Task: estimate the r²SCAN+rVV10 result for a single Y adatom on monolayer WS2.
Answer: distance to the nearest S atom (at its lowest site) 2.66 Å, height above the clean surface's outermost atom (at its lowest site) 1.94 Å, Bader charge (at its lowest site) 1.09 e and magnitude of its Hirshfeld spin moment (at its lowest site) 1.46 μB

Task: estimate the r²SCAN+rVV10 result for a single Pt atom adsorbed on monolayer 1T-ZrS$_2$.
Answer: distance to the nearest S atom (at its lowest site) 2.32 Å, height above the clean surface's outermost atom (at its lowest site) 0.53 Å, Bader charge (at its lowest site) -0.17 e and magnitude of its Hirshfeld spin moment (at its lowest site) 0.00 μB

Q: What does r²SCAN+rVV10 give for a single Co atom adsorbed on monolayer 1T-PtS$_2$?
A: The distance to the nearest S atom (at its lowest site) is 2.18 Å, the height above the clean surface's outermost atom (at its lowest site) is 1.02 Å, the Bader charge (at its lowest site) is 0.62 e and the magnitude of its Hirshfeld spin moment (at its lowest site) is 1.46 μB.